DFT results

Formula, Space group, System, Functional, Result
Co2RhSc3, I4/mmm, pressurized to 4.5 GPa, PBEsol+DMFT, largest lasting moment of a d shell in the paramagnet 0.240 μB; largest instantaneous moment of a d shell 1.424 μB; mass enhancement of the quasiparticles 1.409
NaFeBi2O6, R3, -, PBEsol+DMFT, largest lasting moment of a d shell in the paramagnet 4.704 μB; largest instantaneous moment of a d shell 4.732 μB
bcc Fe, -, uniaxially strained by -2.4% along [111], PBEsol+DMFT, largest lasting moment of a d shell in the paramagnet 1.605 μB; largest instantaneous moment of a d shell 2.255 μB
TiVSn2S8, P-3m1, -3.6% biaxial strain in the (0001) plane, PBEsol+DMFT, largest lasting moment of a d shell in the paramagnet 0.780 μB; largest instantaneous moment of a d shell 1.897 μB; mass enhancement of the quasiparticles 1.710
FeCo4Si, C2/m, on the lattice of FeCo4Ga, PBEsol+DMFT, largest lasting moment of a d shell in the paramagnet 2.365 μB; largest instantaneous moment of a d shell 2.645 μB
AuRh6Cr, P4/mmm, -, PBEsol+DMFT, largest lasting moment of a d shell in the paramagnet 0.784 μB; largest instantaneous moment of a d shell 2.244 μB; mass enhancement of the quasiparticles 1.344
TiAl3, Fm-3m, -, PBEsol+DMFT, largest lasting moment of a d shell in the paramagnet 0.507 μB; largest instantaneous moment of a d shell 1.754 μB; mass enhancement of the quasiparticles 1.301
MnGeF6, P-1, -, PBEsol+DMFT, largest lasting moment of a d shell in the paramagnet 4.913 μB; largest instantaneous moment of a d shell 4.922 μB
Pt6IrMn, I4/mmm, +2.4% (001) biaxial strain, PBEsol+DMFT, largest lasting moment of a d shell in the paramagnet 4.301 μB; largest instantaneous moment of a d shell 4.371 μB
CrMn2GeS6, R3, "+4.5% strain along [0001], no Poisson relaxation", PBEsol+DMFT, largest lasting moment of a d shell in the paramagnet 2.919 μB; largest instantaneous moment of a d shell 3.239 μB
In2NiIrMg4, P-6m2, in the unit cell of Mg4IrPtIn2, PBEsol+DMFT, largest lasting moment of a d shell in the paramagnet 0.066 μB; largest instantaneous moment of a d shell 0.921 μB; mass enhancement of the quasiparticles 1.076
Fe2LaC2, I4/mmm, -, PBEsol+DMFT, largest lasting moment of a d shell in the paramagnet 0.193 μB; largest instantaneous moment of a d shell 1.707 μB; mass enhancement of the quasiparticles 1.250
VZrHfS6, R3, in the unit cell of HfZrVSe6, PBEsol+DMFT, largest lasting moment of a d shell in the paramagnet 1.094 μB; largest instantaneous moment of a d shell 1.883 μB; mass enhancement of the quasiparticles 2.086
Au3VO4, I-42m, -, PBEsol+DMFT, largest lasting moment of a d shell in the paramagnet 0.025 μB; largest instantaneous moment of a d shell 1.521 μB; mass enhancement of the quasiparticles 1.004
CrZrSb, Pnma, uniaxially strained by +0.8% along [010], PBEsol+DMFT, largest lasting moment of a d shell in the paramagnet 3.574 μB; largest instantaneous moment of a d shell 3.817 μB
Ta3VC4, Pm-3m, +0.8% uniaxial strain along [001], PBEsol+DMFT, largest lasting moment of a d shell in the paramagnet 0.316 μB; largest instantaneous moment of a d shell 1.804 μB; mass enhancement of the quasiparticles 1.193
MoP2, C2/m, -, PBEsol+DMFT, largest lasting moment of a d shell in the paramagnet 0.062 μB; largest instantaneous moment of a d shell 1.712 μB; mass enhancement of the quasiparticles 1.061
Al3GaMn, Imma, "+1.5% biaxial strain in (001), no Poisson relaxation", PBEsol+DMFT, largest lasting moment of a d shell in the paramagnet 0.608 μB; largest instantaneous moment of a d shell 2.011 μB; mass enhancement of the quasiparticles 1.529
SmCuO3, Pm-3m, -, PBEsol+DMFT, largest lasting moment of a d shell in the paramagnet 0.095 μB; largest instantaneous moment of a d shell 0.947 μB; mass enhancement of the quasiparticles 1.295
NiSiS, Pca21, -, PBEsol+DMFT, largest lasting moment of a d shell in the paramagnet 0.015 μB; largest instantaneous moment of a d shell 1.021 μB
AlTi2N, P63/mmc, -, PBEsol+DMFT, largest lasting moment of a d shell in the paramagnet 0.055 μB; largest instantaneous moment of a d shell 1.552 μB; mass enhancement of the quasiparticles 1.168
FeRb2F5, P4/mmm, -, PBEsol+DMFT, largest lasting moment of a d shell in the paramagnet 4.795 μB; largest instantaneous moment of a d shell 4.814 μB
ZnMnZr2, P4/mmm, pressurized to 7.5 GPa, PBEsol+DMFT, largest lasting moment of a d shell in the paramagnet 0.502 μB; largest instantaneous moment of a d shell 1.971 μB; mass enhancement of the quasiparticles 1.279
Sn4NiAu, I-4m2, -, PBEsol+DMFT, largest lasting moment of a d shell in the paramagnet 0.082 μB; largest instantaneous moment of a d shell 0.973 μB; mass enhancement of the quasiparticles 1.127